Calculated properties

When randomly distributed Zn_Ru substitutional defects in ruthenium monoaluminide (RuAl) [Pm-3m, no. 221] (c = 11.8/100 per lattice site, or 24% relative to Ru sites only) is calculated with r2SCAN on PBEsol geometries, the DOS at E<sub>F</sub> is 0.27 states/(eV atom). When randomly placed Sb atoms on Cu sites in Cu [Fm-3m] (2.9 per 100 lattice sites) is calculated with LDA on PBEsol geometries, the DOS at E<sub>F</sub> is 0.29 states/(eV atom). We ran PBEsol on rescaled r2SCAN geometries on a freestanding 1.1-nm-thick (100)-oriented thin film of tantalum(III) nitride (TaN) [Fm-3m, no. 225] (5-atomic-layer-thick film) and found that its DOS at E<sub>F</sub> is 0.514 states/(eV atom). We ran LDA on PBEsol geometries on randomly distributed Ge_Ir substitutional defects in iridium (Ir) [Fm-3m, no. 225] (concentration of 12.0 per 100 host sites) and found that its DOS at E<sub>F</sub> is 0.86 states/(eV atom).